{"formula": "BaPdAg2Ga4", "sg": "R-3m", "xc": "DFT-HSE06", "electronic density of states near the Fermi level (within about 0.4 eV) [states/eV per atom]": 0.345}
{"formula": "YAuBi2", "sg": "P4/mmm", "case": "neutral Au-on-Bi antisite, 32-atom cell", "xc": "r2SCAN+rVV10", "electronic density of states near the Fermi level (within about 0.4 eV) [states/eV per atom]": 0.422}
{"formula": "Fe7Ti", "sg": "Im-3m, cubic", "xc": "DFT-PBEsol", "remark": "doubtful", "electronic density of states near the Fermi level (within about 0.4 eV) [states/eV per atom]": 0.817, "spin polarisation near the Fermi level [%]": 21.69, "highest spin magnetic moment among all atomic sites [μ_B]": 2.175}
{"formula": "FeGe3Mn4", "sg": "P-31m, trigonal", "xc": "DFT-HSE06", "electronic density of states near the Fermi level (within about 0.4 eV) [states/eV per atom]": 0.292, "spin polarisation near the Fermi level [%]": -21.43, "highest spin magnetic moment among all atomic sites [μ_B]": 3.804}
{"formula": "gamma-VH2", "sg": "Fm-3m", "xc": "TM", "electronic density of states near the Fermi level (within about 0.4 eV) [states/eV per atom]": 0.538}
{"formula": "Au6BaSi8", "sg": "R-3, rhombohedral", "xc": "HISS", "electronic density of states near the Fermi level (within about 0.4 eV) [states/eV per atom]": 0.272}
{"formula": "GeLaNNi", "sg": "P4/nmm, tetragonal", "case": "neutral Ni on the Ge site (Ni_Ge), cell size N_atoms = 32", "xc": "r2SCAN+rVV10", "electronic density of states near the Fermi level (within about 0.4 eV) [states/eV per atom]": 0.464}
{"formula": "Ta3Nb3W2C4", "sg": "P3m1", "case": "neutral Ta vacancy (site 2 of 3), 48-atom cell", "xc": "DFT-PBEsol", "electronic density of states near the Fermi level (within about 0.4 eV) [states/eV per atom]": 0.441}
{"formula": "WC-type HfS", "xc": "v2-sregTM", "electronic density of states near the Fermi level (within about 0.4 eV) [states/eV per atom]": 0.111}
{"formula": "ZrNbW4", "sg": "F-43m", "case": "Hf substituting for W, 1 in 16", "xc": "SCAN", "electronic density of states near the Fermi level (within about 0.4 eV) [states/eV per atom]": 0.483}
{"formula": "Sr2CaAu2", "sg": "P4/mbm", "xc": "DFT-HSE06", "electronic density of states near the Fermi level (within about 0.4 eV) [states/eV per atom]": 0.492}
{"formula": "Nb3CN2", "sg": "R32", "case": "Hf substituting for Nb (site 1 of 2), 1 in 24", "xc": "DFT-HSE06", "electronic density of states near the Fermi level (within about 0.4 eV) [states/eV per atom]": 0.286}